First-principles data

* AsGaSZn (space group R3m, no. 160): an optimally tuned hybrid (PBE-based) tuned share of exact exchange at short range 27.4 %, spread of the Wannier function that it's tuned on 3.23 Å²
* AlO₂Rb (space group Fd3̄m, no. 227): an optimally tuned hybrid (PBE-based) tuned share of exact exchange at short range 34.0 %, spread of the Wannier function that it's tuned on 1.88 Å²
* Ca3Zr2O7 (space group Cmcm): an optimally tuned hybrid (PBE-based) tuned share of exact exchange at short range 26.7 %, spread of the Wannier function that it's tuned on 1.18 Å²
* GaGeO₃ (space group P3̄1m, no. 162): an optimally tuned hybrid (PBE-based) tuned share of exact exchange at short range 27.2 %, spread of the Wannier function that it's tuned on 0.87 Å²
* Ba2Nb2O7 (space group P-1): an optimally tuned hybrid (PBE-based) tuned share of exact exchange at short range 25.4 %, spread of the Wannier function that it's tuned on 1.13 Å²
* LiO₂Ta (space group P6₃/mmc, no. 194): an optimally tuned hybrid (PBE-based) tuned share of exact exchange at short range 17.6 %, spread of the Wannier function that it's tuned on 4.94 Å²
* ZnAlAsSe (space group R3m): an optimally tuned hybrid (PBE-based) tuned share of exact exchange at short range 32.2 %, spread of the Wannier function that it's tuned on 3.33 Å²
* CuZn2AlTe4 (space group I-42m): an optimally tuned hybrid (PBE-based) tuned share of exact exchange at short range 34.1 %, spread of the Wannier function that it's tuned on 3.41 Å²